## amorphous InGaZnO4 generated with a cooling rate of 270 K/ps, O atom (bonded to 1 In, 1 Ga and 1 Zn; 3.56 Å from the defect) at interstitial H (charge -1; as a hydroxyl; nearest metals Ga at 2.4 Å, In at 2.6 Å, In at 2.6 Å, Zn at 3.0 Å and Ga at 3.2 Å)
r2SCAN results
remark: not checked against measurements; a learned potential made the glass; it may ionize in a larger cell; metals trap two of the electrons, and in HSE06 such forms are almost never as stable as charge +1; includes a lasting rearrangement of the glass; without the cell's charged background, about 0.2 eV higher per unit of positive charge; with the core hole its sign may differ
initial-state O 1s core-level shift (CLS) from the mean O binding energy in the defect-free film: -0.38 eV
initial-state oxygen 1s core-electron binding energy minus that of the same atom without the defect: -0.23 eV